DFT results

formula & space group & system & theory & remark & ¹¹⁵In isotropic hyperfine constant [MHz] & ¹¹⁵In dipolar hyperfine coupling T (A∥ = A_iso + 2T) [MHz] \\
\hline
InGaZnO4 & P2/m, #10 & nearest-neighbor Hf_In–V_In pair, Ga and Zn ordered in rows, charge -1, spin 1/2, on the In site with 6 O at a mean 2.19 Å and the In site with 6 O at a mean 2.19 Å, about C1 symmetry, nucleus: In with 6 O at 2.13 to 2.21 Å, 5.06 Å from the atom with the most spin & r2SCAN on HSE06 geometries & the isotropic part lacks core polarization & -7.59 & 0.28 \\
bixbyite In2O3 & - & V_In, charge 0, spin 1/2, on the In site with 6 O at a mean 2.19 Å, about C2 symmetry, nucleus: In with 6 O at 2.11 to 2.22 Å, 4.83 Å from the atom with the most spin, mean of 2 alike & hybrid DFT (HSE06) & the isotropic part lacks core polarization & -3.07 & 0.65 \\
zincblende InP & F-43m, #216 & P_i, charge 0, spin 1/2, about Cs symmetry, nucleus: In with 4 P at 2.45 to 2.60 Å, 2.45 Å from the atom with the most spin & r2SCAN on HSE06 geometries & the isotropic part lacks core polarization; in a test radical the isotropic part was over 25% off the all-electron value & -83.7 & -5.44 \\